Simulation summary

When triclinic MnAu8Ga2 intermetallic (P-1) is calculated with r2SCAN meta-GGA, the modulus of the Mn atomic spin moment with SO coupling is 4.35 μ_B and the total spin moment M_spin with spin–orbit coupling (SOC) is 4.65 μB per formula unit.